DFT results

We ran LDA on Ba₂TlPCl₂ [P6̄m2, no. 187] and found that its lowest Γ-point phonon frequency excluding acoustic modes (imaginary reported as negative) is 31.50 cm^-1.
We ran PET-OMat-S (machine-learned potential) on TiFe₅B₂ [Immm, no. 71] and found that its bulk elastic modulus is 181 GPa.